Calculated properties

At the r²SCAN+rVV10, with independent particles level, tetragonal lanthanum bismuth telluride La4BiTe7 (P-42m) shows a 365 nm k value of the film of 1.81 and a film n at 365 nm of 3.16. At the r²SCAN, with independent particles level, orthorhombic thulium telluride Tm2Te5 (Cmcm) shows a 365 nm k value of the film of 1.70 and a film n at 365 nm of 3.15. At the r²SCAN+rVV10, with independent particles level, rock-salt ZrSe (Fm-3m) shows a 365 nm k value of the film of 1.48 and a film n at 365 nm of 0.61. According to r²SCAN with the gap of HSE06, with independent particles, ZnGa2O4 spinel has a 365 nm k value of the film of 0.00 and a film n at 365 nm of 1.97. At the r²SCAN, with independent particles level, cubic Pt2ZrSn intermetallic (Fm-3m) shows a 365 nm k value of the film of 2.15 and a film n at 365 nm of 3.11. At the r²SCAN, with independent particles level, tetragonal CsAu3Pb4 intermetallic (P4/mmm) shows a 365 nm k value of the film of 2.68 and a film n at 365 nm of 2.03. At the r²SCAN, with independent particles level, monoclinic Ti4TaIr intermetallic (C2/m) shows a 365 nm k value of the film of 2.82 and a film n at 365 nm of 2.86. According to r²SCAN, with independent particles, KPr3Te4 (P63/mmc) has a 365 nm k value of the film of 0.96 and a film n at 365 nm of 2.69. According to r²SCAN, with independent particles, cubic yttrium gallium nitride Y3GaN (Pm-3m) has a 365 nm k value of the film of 2.19 and a film n at 365 nm of 1.85. At the r²SCAN+U, with independent particles level, Magnéli phase V5O9 shows a 365 nm k value of the film of 0.51 and a film n at 365 nm of 2.65. According to r²SCAN+rVV10, with independent particles, ZrTe5 (Cmcm) has a 365 nm k value of the film of 1.81 and a film n at 365 nm of 2.80. At the r²SCAN, with independent particles level, Sm-type Y (R-3m) shows a 365 nm k value of the film of 2.75 and a film n at 365 nm of 1.53. According to r²SCAN, with independent particles, V6AlSn (Pm-3) has a 365 nm k value of the film of 3.14 and a film n at 365 nm of 2.45. At the r²SCAN, with independent particles level, Er3Pd8Sb4 (Fm-3m) shows a 365 nm k value of the film of 2.22 and a film n at 365 nm of 2.45. According to r²SCAN, with independent particles, orthorhombic hafnium copper silicide Hf2CuSi4 (Cmcm) has a 365 nm k value of the film of 2.72 and a film n at 365 nm of 3.02. According to r²SCAN, with independent particles, rhombohedral Zr4C3N (R-3m) has a 365 nm k value of the film of 1.76 and a film n at 365 nm of 2.89.